| formula | space group | case | functional | remark | result |
|---|---|---|---|---|---|
| β-Ga2O3 | C2/m | P on O's site, threefold (two tetrahedral Ga neighbors) O site, charge +1, P relaxed off the site, no free-carrier scattering, 1e20 defects/cm³ | PBEsol (partly with r2SCAN force constants) + T-matrix and Boltzmann transport | the same calculation in r2SCAN missed its lab check on dopants that give free carriers; the longest shear waves are probably too slow | mean rate of pure mass-difference scattering of phonons by defects at 1 THz 0.0040 ns⁻¹ |
| gaseous CF2ICF2I | - | name: tetrafluoro-1,2-diiodoethane | ωB97M-V without VV10//ωB97X-D3(BJ) | not checked against measurements | mean static electronic polarizability volume α′ 14.7 Å³ |
| a-InGaZnO$_{4}$ obtained at a quenching rate of 270 K ps⁻¹ | - | Zn atom (bonded to 3 O at 1.85 to 1.96 Å), melt-quench model no. 2, without defects | r2SCAN | such values missed their lab check; a learned potential made the glass | QCC C_Q for Zn-67 53.2 MHz; asymmetry parameter of the nuclear quadrupole interaction 0.43 |
| a-Si$_{3}$N$_{4}$ surface bearing 4.3 NH$_{2}$ groups and 4.3 NH groups per nm² | - | bis(ethylcyclopentadienyl)ruthenium adsorbed on a full inhibitor layer of butanoic acid (bound by nPrCOOH + NH2* → C4H7O2* + NH3; 4.3 per nm²), 1.16 nm² surface unit cell, gas-phase pressure of 10 Pa | transition-state theory on rev-vdW-DF2//r2SCAN+rVV10 | not checked against measurements; one patch of a glass that a learned potential made; the slab has a lower form; with estimated vibrations | log10 of the fractional coverage of physisorbed or chemisorbed intact molecules in equilibrium with the gas at 250 °C, not counting reactions -8.1 |
| gaseous n-Si4H10 | - | name: tetrasilane | r2SCAN-D4//ωB97X-D3(BJ) | this method's mean absolute error is over its lab check's limit | vertical IE 9.47 eV; adiabatic electron affinity EA_ad 0.35 eV |
| the reaction Ti(NH3)Cl4* → Ti(NH2)Cl4* + H* on N/Ti-terminated TiN(100) | - | - | harmonic transition-state theory on r2SCAN+rVV10//rev-vdW-DF2 | the same calculation in rev-vdW-DF2 missed its lab check on barriers; a much lower path may exist | decadic logarithm of the forward rate coefficient in s⁻¹ at 200 °C -5.4; decadic logarithm of the forward rate coefficient in s⁻¹ at 300 °C -2.4; decadic logarithm of the forward rate coefficient in s⁻¹ at 400 °C -0.2; log10 of the reverse reaction rate per site in s⁻¹ at unit coverages and 300 °C 3.2 |
| N solute occupying an interstice in the Σ3 (111)/[1-10] symmetric tilt GB of bcc Mo | - | 0 K tensile test normal to the grain boundary with no lateral cell relaxation, one N atom for every 0.17 nm² of boundary, 30-site bicrystal model measuring 4.5 Å in its narrowest direction with a boundary every 14 Å | PBEsol | not checked against measurements | last normal stress before it first gives way 30.4 GPa |
| rock-salt-structured MgO with Mg-site Be substitution (1 in 16 f.u.) | - | strained (111) film, lattice-matched in plane to TiN, space group No. 8, Cm | LDA | not checked against measurements | energy of the strained cell relative to the stress-free cell 1.8 meV per formula unit; mean in-plane stress (positive for tension) 2.5 GPa; biaxial epitaxial strain η (negative = compressive, positive = tensile) 0.66 % |